DFT results

gas-phase dissociative ionization e⁻ + GaH2(SMe) → GaH2 + SMe⁺ + 2 e⁻
functional: ωB97M-V//ωB97X-D3(BJ)
remark: not checked against measurements
thermochemical threshold E_th(0 K): 12.71 eV

bare (110)-oriented molybdenum surface, surface Mo atom (bonded to 10 Mo, and to C and Co of the adsorbate; 0.1 Å above the adsorbate-free surface's top heavy atom; one of 2 alike) beside intact adsorbed CoCp(CO)2, surface concentration Γ = 0.89 nm⁻²
functional: PBEsol ΔSCF on r2SCAN+rVV10 geometries
remark: its lab check passed, but had no case like this
Fermi-referenced Mo 3d5/2 XPS binding energy calibrated to a single measured peak: 227.85 eV
Mo 3d5/2 BE shift from the substrate signal: -0.04 eV

a-BN (sp²), one Ne atom, TS geometry at one supercell's bottleneck, ringed by 7 B and 7 N atoms and centred 1.63 Å from the nearest atom of the empty host, with a closest Ne–N contact of 2.33 Å
functional: r2SCAN+rVV10
remark: the glass is a bond-switching model; bonds of the glass change
highest harmonic frequency of the guest (host atoms fixed): 390 1/cm
guest harm. vib. freq. (2nd highest, glass fixed): 210 1/cm

reaction Rh(Me-amd)* → Rh* + Me-amd* on Al/Rh-terminated RhAl(110), Me-amd: N,N'-dimethylacetamidinate
functional: rev-vdW-DF2
TS Rh···N distance (bond cleavage): 2.93 Å
magnitude of the imaginary frequency at the transition state in the rigid-slab approximation: 11 1/cm
net Bader charge on the adsorbate in the activated complex: -1.66 e
zero-point vibrational energy correction to the forward reaction barrier: -0.02 eV

thermal ALD of NiAl on Al/Ni-terminated NiAl(110) from NiCp(NO), then AlH(CH3)2, doses: 10 Pa for 2 s then 100 Pa for 10 s, with 5 s purges
functional: a mean-field microkinetic model on rev-vdW-DF2 (worse than guessing on published processes)
remark: this model missed its lab check; the model has no sink for the precursor's carbon, so any that stays limits growth; saturation is unsure, as dense layers rebuild the surface; no growth of NiAl, with solid C favoured; that may be false, as this functional puts deposition too far uphill
net growth per cycle (GPC) of Al at 100 °C: 0.00 atoms/nm²
net growth per cycle (GPC) of Ni at 100 °C: 0.00 atoms/nm²

dissociative ionization of gaseous OsO2Cl2 into OsO2Cl + Cl⁺ + 2 e⁻ by electron impact
functional: ωB97M-V//ωB97X-D3(BJ)
remark: not checked against measurements
thermochemical threshold E_th(0 K): 15.44 eV

aqueous cleavage of the Si-Sb bond of SiH2(OH)-SbH2 (a cluster model of antimony-doped silicon) by OH⁻, 3 added explicit waters, c(etchant) = 1 mol/L, along the associative path
functional: B3LYP-D4/C-PCM
remark: this method missed its lab check
free energy rise between the two structures that determine the ωB97M-V barrier (25 °C): 61.6 kJ/mol

amorphous In-Ga-Zn oxide (In:Ga:Zn = 1:1:4), Ga atom (bonded to 4 O; 3.85 Å from the defect) at interstitial H (charge -1; as a hydroxyl; nearest metals Ga at 2.5 Å, Zn at 2.7 Å, In at 2.8 Å, Ga at 3.4 Å and Zn at 3.6 Å)
functional: LAK on r2SCAN geometries
remark: such values missed their lab check; a learned potential made the glass; metals trap two of the electrons, and in HSE06 such forms are almost never as stable as charge +1; includes a lasting rearrangement of the glass
gallium-71 quadrupolar coupling C_Q: -16.5 MHz

Hf0.5Zr0.5O2 + 3.12 at.% Zn (cation basis), orthorhombic Pbca, antipolar, with 1.56% of O sites empty to balance the dopant charge, 0 GPa, Zr16Hf15ZnO63 quasirandom supercell, single configuration
functional: r²SCAN
remark: not checked against measurements
short lattice constant of the pseudocubic cell: 5.024 Å
b_pc (a_pc ≤ b_pc ≤ c_pc): 5.092 Å
longest cell edge in the pseudocubic setting: 5.243 Å

InGaZnO4 (IGZO) (space group P2/m, No. 10), (Al(Ga) + O(i)) complex, Ga and Zn ordered in rows, charge +1, C1 but nearly Cs symmetry, local vibrational mode: the 2nd highest of 3
functional: HSE06 at r2SCAN's lattice
remark: its lab check passed, but had no case like this; may lie within the host's longitudinal optical band
vibrational frequency in the harmonic approximation: 718 1/cm

cleavage of the HfCl2I–Cl bond in gas-phase HfCl3I
functional: B2GP-PLYP-D3(BJ)//ωB97X-D3(BJ)
remark: not checked against measurements
bond cleavage energy at 0 K: 5.26 eV

HSO4⁻ in water, singlet, protonated at sulfuryl O; ligand, in any protonation state: sulfate
functional: B3LYP-D4/C-PCM with no outer waters
oxygen–hydrogen bond length for the most positive hydrogen: 0.975 Å
ZPVE: 70.0 kJ/mol

β-Si3N4(0001) with 6.0 × 10¹⁴ cm⁻² OH and 6.0 × 10¹⁴ cm⁻² NH, (ethylcyclopentadienyl)(pyrrolyl)ruthenium adsorbed, at a gas pressure of 10 Pa, in a 1.50 nm² simulation cell
functional: transition-state theory on optB88-vdW//r2SCAN+rVV10
remark: not checked against measurements; the slab has a lower form
log10 θ_eq of the intact molecule at 250 °C, neglecting reactions: -3.4

P21/c HfO2 with 6.25% of the cations replaced by La and 6.25% by Nb, 0 GPa, Hf28La2Nb2O64 quasirandom supercell, single configuration
functional: r2SCAN+rVV10
mean La charge state from Bader partitioning, positive for electron loss: 2.14 e
mean Hf charge state from Bader partitioning, positive for electron loss: 2.72 e
mean Nb charge state from Bader partitioning, positive for electron loss: 2.87 e
mean O charge state from Bader partitioning, positive for electron loss: -1.35 e

amorphous InGaZnO_x (In/Ga/Zn molar ratio 2/1/1), O atom (bonded to 1 In and 2 Ga; 2.85 Å from the defect) at interstitial H (charge -1; as H on metal; nearest metals In at 1.8 Å, Ga at 2.4 Å, In at 2.6 Å, In at 3.2 Å and Zn at 3.4 Å)
functional: LAK on r2SCAN geometries
remark: such values missed their lab check; a learned potential made the glass; usually not the lowest form at this charge; includes a lasting rearrangement of the glass
¹⁷O NMR quadrupolar coupling parameter C_Q: 6.13 MHz

Cl-covered monoclinic HfO2(-111), 9.2 Cl atoms/nm², top Hf atom (originally bonded to 4 O and 3 Cl) carrying 1 hfac (the surface has 1 Cl fewer), simulation cell with a 1.31 nm² cross-section parallel to the surface
functional: r2SCAN+rVV10
remark: includes the strain of a crowded layer
Bader atomic charge of Hf: 2.61 e
total Bader charge of the ligands: -0.71 e
outward relaxation of the Hf atom: 2.66 Å
minimum bond length of the Hf atom to the surface: 2.01 Å
number of bonds anchoring the hafnium atom to the surface that remain: 3